Simulation summary

When N on O's site next to N on O's site in monoclinic HfO2 (P21/c) (charge +2, spin 1, on the O site with 3 Hf at a mean 2.08 Å and the O site with 3 Hf at a mean 2.08 Å, about C1 symmetry) is calculated with DD-PBE0 on HSE06 geometries, the total hafnium spin population is 0.20 electrons, the total nitrogen spin population is 1.60 electrons and the total oxygen spin population is 0.20 electrons.